DFT results

With r2SCAN, we obtain for KHg2-type SrAl2 a field gradient Vzz (Sr) of 3.59 ×10²¹ V/m², a field gradient's asymmetry (Sr) of 0.31, a quadrupole coupling size (Sr) of 26.5 MHz, a highest NQR line (Sr) of 4.37 MHz, a field gradient Vzz (Al) of -0.52 ×10²¹ V/m² and a field gradient's asymmetry (Al) of 0.97. With r2SCAN, we obtain for Mg3AgZn2 [Cmmm, orthorhombic] a permittivity at 633 nm (ε1) of -31 and a permittivity at 633 nm (ε2) of 14. Calculations on La3Ni2Ga7 [R-3m, rhombohedral] with r2SCAN yield a states at the Fermi level of 0.45 per eV per atom. Calculations on K3AgMgCl6 [R-3m, rhombohedral] with r2SCAN+rVV10 yield a field gradient Vzz (Mg) of -0.046 ×10²¹ V/m², a field gradient's asymmetry (Mg) of 0.00, a quadrupole coupling size (Mg) of 0.219 MHz, a highest NQR line (Mg) of 0.066 MHz, a field gradient Vzz (Cl) of -2.46 ×10²¹ V/m² and a field gradient's asymmetry (Cl) of 0.11. Calculations on CaBi2ScO6 [R3, rhombohedral] with r2SCAN shifted to the HSE06 gap yield a computed onset above band gap of 0.33 eV, an onset of direct absorption at 10 per μm of 1.62 eV, a direct absorption at 589 nm of 0.00 per μm and an efficiency of an ideal solar cell 0.5 μm thick by direct absorption of 13.3 %. Calculations on Y12MgCu6 [Im-3, cubic] with r2SCAN yield a states at the Fermi level per eV per atom of its element (Y 4d) of 0.56 and a states at the Fermi level per eV per atom of its element (Cu 3d) of 0.058. Calculations on MoCrFe [Imma, orthorhombic] with r2SCAN yield a largest spin moment within a sphere of 2.11 μB and a best other order less best altermagnet of -16 meV per magnetic atom. Calculations on Ba4TiP4 [P-43n, cubic] with r2SCAN + spin-orbit coupling yield a valence spin splitting of 0.00 meV and a conduction spin splitting of 0.00 meV. With r2SCAN, we obtain for Hf3Co2Au [P4/mmm, tetragonal] a states at the Fermi level per eV per atom of its element (Hf 5d) of 0.85, a states at the Fermi level per eV per atom of its element (Co 3d) of 0.24 and a states at the Fermi level per eV per atom of its element (Au 5d) of 0.16. With r2SCAN+rVV10, we obtain for Y6PtTe5 [C2/m, monoclinic] a reflectance (450 nm) of 27 %, a reflectance (550 nm) of 26 %, a reflectance (633 nm) of 28 % and a reflectance (650 nm) of 29 %. Calculations on KPbYCl6 [P-31c, trigonal] with r2SCAN+rVV10 yield a distance to the next valence band of 0.00 eV. Calculations on Mg3Mo2Al18 [Fd-3m, cubic] with r2SCAN yield a unscreened plasma energy of free electrons of 2.00 eV, a lowest plasmon of 16.62 eV, a plasmonic quality −ε1/ε2 at 633 nm of 0.14, a sunlight absorbed by an opaque piece of 33 %, a daylight through a 10 nm film of 11 % and a mean interband ε2 from 800 to 2500 nm of 64. Calculations on La7Fe4C9 [C2/m, monoclinic] with r2SCAN yield a largest spin moment within a sphere of 1.59 μB. With r2SCAN+rVV10 shifted to the HSE06 gap, we obtain for AlSe [P-6m2, hexagonal] a refractive index at 589 nm (across c) of 2.74 and a refractive index at 589 nm (along c) of 2.58. Calculations on BaIrIn3 [Pm-3m, cubic] with r2SCAN yield a shear modulus of 30.9 GPa, a Young's modulus of 80.7 GPa, a Poisson ratio of 0.31, a density of 7.98 g/cm³, a hydrostatic bulk modulus of 70.0 GPa and a universal anisotropy index of 3.6. With r2SCAN, we obtain for Y2NiSe [Cmcm, orthorhombic] a resistivity times mean free path along worst axis of 46.0 ×10⁻¹⁶ Ω m².